r2SCAN+D3(BJ) run on NbMoSe4 (R3m, no. 160), under 2 GPa pressure finished: volumetric strain = -3.982 %
r²SCAN run on Hf2Zr3N4 (P-3m1, no. 164), under 6 GPa pressure finished: volumetric strain = -2.462 %
r²SCAN run on MnCu5As (P4/mmm, no. 123), under 5 GPa pressure finished: volumetric strain = -3.713 %
r²SCAN run on V3Cr3Sb2 (R32, no. 155), under 10 GPa pressure finished: volumetric strain = -4.298 %
GGA-PBEsol run on MnS (P42/mnm), at 2.5 GPa finished: volumetric strain = -4.429 %
r²SCAN run on WPt5 (P4/mmm, no. 123), under 5 GPa pressure finished: volumetric strain = -1.716 %
GGA-PBEsol run on MnIr3Al2 (P-3m1), at 20 GPa finished: volumetric strain = -6.570 %
r²SCAN run on Zr4SnC2Sb (P-6m2, no. 187), under 9 GPa pressure finished: volumetric strain = -5.632 %
HSE run on ZrSiS4 (I4_1/amd, no. 141), under 4 GPa pressure finished: volumetric strain = -4.144 %
r2SCAN+rVV10 run on GeSb6S10 (R-3m, no. 166), under 1.5 GPa pressure finished: volumetric strain = -3.516 %
r²SCAN run on Ge3AsO4F3 (R3, no. 146), under 2 GPa pressure finished: volumetric strain = -10.14 %
r²SCAN run on Ru9Pt (P-6m2, no. 187), under 5 GPa pressure finished: volumetric strain = -1.462 %